Calculated properties

Formula & Case & Theory & Remark & Result \\
\hline
rhombohedral InGaZnO$_{4}$ (R3m) with Mg substituting for 11.1% of the Zn (1.4×10²¹ dopants per cm³) & ordered uncharged dopants in a crystal with separate gallium and zinc layers, r2SCAN-optimized lattice of the undoped material, spin-orbit effects ignored & r²SCAN & not checked against measurements & conduction electron group velocity as a fraction of the undoped band's at the filling level for one electron per dopant atom, corrected for folding by the dopant superlattice 0.99; retained spectral weight (unfolded conduction band, at the level for 1 electron/dopant) 100 %; Mg contribution to the conduction band at the energy reached by filling it with one electron per dopant 0.2 %; projected weight of the undoped conduction band on the atom to be replaced, at the level one electron per dopant would reach 0.8 % \\
InGaZnO$_{4}$ (space group R3m) with 6.25% Ti substitution on the Ga sublattice (7.7×10²⁰ cm⁻³) & ordered uncharged dopants in a crystal with separate gallium and zinc layers, r2SCAN-optimized lattice of the undoped material, spin-orbit effects ignored & r²SCAN & not checked against measurements & band velocity at the Fermi surface normalized to the undoped band's (corrected for the dopant array's band folding) 0.97; unfolded spectral weight at the Fermi level 97 %; Ti-projected weight of the band at E$_{F}$ 1.1 %; contribution of the replaced host atom to the band at the Fermi surface before doping 1.0 % \\
SiGe (F-43m) with B on 3.12% of the Ge sites (7.3×10²⁰ cm⁻³) & ordered alloy, periodic array of neutral dopants, at the undoped r2SCAN lattice, no spin-orbit coupling & HSE06 on r2SCAN geometries & not checked against measurements & band velocity at the Fermi surface normalized to the undoped band's (corrected for the dopant array's band folding) 1; unfolded spectral weight at the Fermi level 98 %; B-projected weight of the band at E$_{F}$ 1.4 %; contribution of the replaced host atom to the band at the Fermi surface before doping 1.9 % \\
rhombohedral InGaZnO$_{4}$ (R3m) with Zr substituting for 25% of the Zn (3.1×10²¹ dopants per cm³) & ordered uncharged dopants in a crystal with separate gallium and zinc layers, r2SCAN-optimized lattice of the undoped material, spin-orbit effects ignored & HSE06 on r2SCAN geometries & not checked against measurements & band velocity at the Fermi surface normalized to the undoped band's (corrected for the dopant array's band folding) 1.04; unfolded spectral weight at the Fermi level 89 %; Zr-projected weight of the band at E$_{F}$ 3.5 %; contribution of the replaced host atom to the band at the Fermi surface before doping 2.0 % \\